First-principles data

Formula & Space group & System & Functional & Remark & Result & observed \\
\hline
ε-FeSi & P213 & - & HISS & - & calculated energy band gap 2.0 eV & band gap 0.04 eV (approximate, correlated semiconductor, low-temperature gap) \\
trigonal InGa7Te3Se5 & P3m1, trigonal & +3% biaxial strain in the (0001) plane & r²SCAN+D3(BJ) & - & volume per atom 28 Å³ per atom & - \\
cubic AgNiSn & F-43m, cubic & - & WC & - & DOS near EF (about ±0.2 eV) 0.521 states/eV per atom; avg. Fermi velocity vF 8.315 10⁵ m/s & - \\
NaIrF6 & R-3m & - & LDA & - & net magnetization 0.2 μB/atom & - \\
monoclinic Cs4RhO4 & C2/m, monoclinic & - & MACE-MPA-0 (machine-learned potential) & without LO-TO splitting & highest optical phonon frequency at Γ 615 cm-1 & - \\
orthorhombic SnSeTe & I212121, orthorhombic & - & PBEsol & doubtful: it relaxed to a cell whose proportions differ from the given one's by over 8% & calculated direct band gap 0.625 eV & - \\
tetragonal HfZr2Pt4Sb4 & I-42m, tetragonal & - & WC & doubtful: it includes the strain energy of another functional's geometry & enthalpy of formation -0.9 eV per atom & - \\
tetragonal HfNi2Zn & P4/mmm, tetragonal & - & rVV10 & - & single-crystal elastic constant C13 112.1 GPa; single-crystal elastic constant C33 210.6 GPa; single-crystal elastic constant C44 50.26 GPa; ν_VRH 0.342; polycrystalline longitudinal sound velocity 4.440 km/s; transverse acoustic velocity vT in polycrystalline form 2.176 km/s & - \\